First-principles data

We ran PBE+D3(BJ) on a substitutional Si impurity at the As site (Si_{As}) in In3N2As in P6_3mc, No. 186 (16.7% Si doping) (remark: doubtful) and found that its net spin magnetization integrated over the cell is 0.000 Bohr magnetons and its largest on-site spin moment is 0.000 Bohr magnetons.
When a substitutional Ru impurity at the In site (Ru_{In}) (next to 1 As and 3 P) in In3P2As in P3m1, No. 156 (1 in every 12 substituted) is calculated with PBE (remark: doubtful), the net spin magnetization integrated over the cell is 0.100 Bohr magnetons and the largest on-site spin moment is 0.041 Bohr magnetons.
We ran HSE06 on O substituting for N (next to 1 Al, 2 Ga and 1 Sc) in ScGaAl2N4 in Pm (under +1.6% of biaxial strain in the (001) plane ({10-10} on the underlying hexagonal axes), 12.5% O) (remark: doubtful) and found that its net spin magnetization integrated over the cell is 0.183 Bohr magnetons and its largest on-site spin moment is 0.031 Bohr magnetons.
When Ga substituting for Si (site 1 of 2) in alpha-Si3N4 in P31c (1 in 12) is calculated with rSCAN (remark: doubtful: the moment doesn't fit the electron count, so bands are partly filled on this k-mesh), the net spin magnetization integrated over the cell is 0.500 Bohr magnetons and the largest on-site spin moment is 0.119 Bohr magnetons.
We ran PBE on a neutral In vacancy in wurtzite InP in P63mc (36-atom cell) (remark: doubtful: the moment doesn't fit the electron count, so bands are partly filled on this k-mesh) and found that its net spin magnetization integrated over the cell is 1.498 Bohr magnetons and its largest on-site spin moment is 0.240 Bohr magnetons.
When a neutral Y interstitial (Y_{i}) in hexagonal Y2O3 in P-3m1, No. 164 (30 atoms per supercell) is calculated with LDA (remark: doubtful), the net spin magnetization integrated over the cell is 0.008 Bohr magnetons and the largest on-site spin moment is 0.000 Bohr magnetons.
We ran r²SCAN on a substitutional W impurity at the Nb site (W_{Nb}) in NbLi2AsO6 in R3, No. 146 (1 in every 4 substituted) (remark: doubtful) and found that its net spin magnetization integrated over the cell is 1 Bohr magnetons.
When a substitutional Al impurity at the Si site (Al_{Si}) (site 2 of 2) in GeSi5N8 in I-4, No. 82 (1 in every 10 substituted) is calculated with PBE, the net spin magnetization integrated over the cell is 1 Bohr magnetons and the largest on-site spin moment is 0.034 Bohr magnetons.
When a substitutional Sb impurity at the Si site (Sb_{Si}) (site 5 of 6) in Si3CGe2 in P3m1, No. 156 (5.56% Sb doping) is calculated with HSE03 (remark: doubtful), the net spin magnetization integrated over the cell is 0.500 Bohr magnetons and the largest on-site spin moment is 0.032 Bohr magnetons.
We ran LDA on a substitutional P impurity at the Se site (P_{Se}) (site 3 of 3) in Ga3InSe3S in P3m1, No. 156 (1 in every 12 substituted) (remark: doubtful) and found that its net spin magnetization integrated over the cell is 0.000 Bohr magnetons and its largest on-site spin moment is 0.000 Bohr magnetons.
We ran LDA on a neutral H interstitial in Zn2TiO4 in P4322 (28-atom cell) (remark: doubtful) and found that its net spin magnetization integrated over the cell is 0.000 Bohr magnetons and its largest on-site spin moment is 0.000 Bohr magnetons.
We ran PBEsol on a neutral Zn-site vacancy (V_{Zn}) (site 5 of 5) in Zn5MgO6 in P3m1, No. 156 (36 atoms per supercell) (remark: doubtful: the moment doesn't fit the electron count, so bands are partly filled on this k-mesh) and found that its net spin magnetization integrated over the cell is 1.706 Bohr magnetons and its largest on-site spin moment is 0.311 Bohr magnetons.
We ran PBE on a neutral Ti-site vacancy (V_{Ti}) (site 1 of 2) in Ti2ZrHfO8 in Cmm2, No. 35 (24 atoms per supercell) (remark: doubtful: the moment doesn't fit the electron count, so bands are partly filled on this k-mesh) and found that its net spin magnetization integrated over the cell is 2.5 Bohr magnetons and its largest on-site spin moment is 0.460 Bohr magnetons.
We ran mBJ on a neutral Li interstitial (Li_{i}) in ilmenite-type TaLiO3 in R-3, No. 148 (40 atoms per supercell) and found that its net spin magnetization integrated over the cell is 1 Bohr magnetons and its largest on-site spin moment is 0.300 Bohr magnetons.
We ran r2SCAN+D3(BJ) on a substitutional Al impurity at the Ge site (Al_{Ge}) in GeSi4C5 in I-4m2, No. 119 (1 in every 5 substituted) (remark: doubtful) and found that its net spin magnetization integrated over the cell is 0.213 Bohr magnetons and its largest on-site spin moment is 0.008 Bohr magnetons.
When Ni substituting for Li (6-fold site) in Li3N in P6/mmm (1 in 24) is calculated with HSEsol, the net spin magnetization integrated over the cell is 1.001 Bohr magnetons and the largest on-site spin moment is 0.922 Bohr magnetons.
When a substitutional Bi impurity at the Pb site (Bi_{Pb}) in PbCa3F8 in P4/mmm, No. 123 (1 in every 4 substituted) is calculated with r²SCAN (remark: doubtful), the net spin magnetization integrated over the cell is 1 Bohr magnetons and the largest on-site spin moment is 0.178 Bohr magnetons.
When a substitutional Bi impurity at the Si site (Bi_{Si}) (site 5 of 5) in HfSi5N8 in Pm, No. 6 (1 in every 15 substituted) is calculated with PBE, the net spin magnetization integrated over the cell is 1 Bohr magnetons and the largest on-site spin moment is 0.177 Bohr magnetons.
We ran PBE+D3(BJ) on a substitutional As impurity at the Te site (As_{Te}) in GaInSeTe in P-6m2, No. 187 (1 in every 8 substituted) (remark: doubtful: the moment doesn't fit the electron count, so bands are partly filled on this k-mesh) and found that its net spin magnetization integrated over the cell is 0.555 Bohr magnetons and its largest on-site spin moment is 0.043 Bohr magnetons.
We ran PBE on a substitutional Zn impurity at the Co site (Zn_{Co}) in B20 CoSi (1 in every 16 substituted) (remark: doubtful: the moment doesn't fit the electron count, so bands are partly filled on this k-mesh) and found that its net spin magnetization integrated over the cell is 0.510 Bohr magnetons and its largest on-site spin moment is 0.050 Bohr magnetons.
We ran LDA on a substitutional Ge impurity at the B site (Ge_{B}) in a sheet of AlBN2 (1 in every 8 substituted) and found that its net spin magnetization integrated over the cell is 1 Bohr magnetons and its largest on-site spin moment is 0.105 Bohr magnetons.
When a substitutional C impurity at the N site (C_{N}) (site 6 of 6) in Al5GaN6 in Cm, No. 8 (8.33% C doping) is calculated with PBE+D3(BJ), the net spin magnetization integrated over the cell is 0.929 Bohr magnetons and the largest on-site spin moment is 0.172 Bohr magnetons.
When a substitutional Pb impurity at the Ga site (Pb_{Ga}) in AlGaLa2O6 in R-3, No. 148 (1 in every 4 substituted) is calculated with PBE, the net spin magnetization integrated over the cell is 0.998 Bohr magnetons and the largest on-site spin moment is 0.279 Bohr magnetons.
We ran r²SCAN on a neutral Br-site vacancy (V_{Br}) in CaH12O6Br2 in P321, No. 150 (42 atoms per supercell) and found that its net spin magnetization integrated over the cell is 0.926 Bohr magnetons and its largest on-site spin moment is 0.021 Bohr magnetons.
We ran HSE06 on Zn substituting for Al in zinc-blende AlP in F-43m (1 in 27) (remark: doubtful) and found that its net spin magnetization integrated over the cell is 1 Bohr magnetons.
We ran PBEsol on B substituting for Si in SiCO4 in C2221 (1 in 4) and found that its net spin magnetization integrated over the cell is 1 Bohr magnetons and its largest on-site spin moment is 0.196 Bohr magnetons.
When Ag substituting for Si (site 1 of 2) in SiO2 in I-4m2 (20% Ag) is calculated with LAK (remark: doubtful: the moment doesn't fit the electron count, so bands are partly filled on this k-mesh), the net spin magnetization integrated over the cell is 2.086 Bohr magnetons and the largest on-site spin moment is 0.589 Bohr magnetons.
When a neutral Mg-site vacancy (V_{Mg}) in cubic MgRbF3 (35 atoms per supercell) is calculated with PBE, the net spin magnetization integrated over the cell is 2 Bohr magnetons and the largest on-site spin moment is 0.188 Bohr magnetons.
We ran PBE+D3(BJ) on Se substituting for Sb (next to 1 Al and 3 Ga) in GaAl2AsSb2 in P3m1 (1 in 8) (remark: doubtful) and found that its net spin magnetization integrated over the cell is 0.255 Bohr magnetons and its largest on-site spin moment is 0.033 Bohr magnetons.
We ran PBEsol on a neutral N-site vacancy (V_{N}) (site 3 of 6) in Al5InN6 in P3m1, No. 156 (48 atoms per supercell) (remark: doubtful) and found that its net spin magnetization integrated over the cell is 0.233 Bohr magnetons and its largest on-site spin moment is 0.012 Bohr magnetons.
We ran PBE on Al substituting for Si in MoCoSi in F-43m (25% Al) and found that its net spin magnetization integrated over the cell is 1.15 Bohr magnetons and its largest on-site spin moment is 0.170 Bohr magnetons.
We ran LDA on a neutral Se antisite on the Mo site (Se_{Mo}) (site 1 of 3) in Mo3WSe8 in Pmm2, No. 25 (24 atoms per supercell) (remark: doubtful: the moment doesn't fit the electron count, so bands are partly filled on this k-mesh) and found that its net spin magnetization integrated over the cell is 0.513 Bohr magnetons and its largest on-site spin moment is 0.135 Bohr magnetons.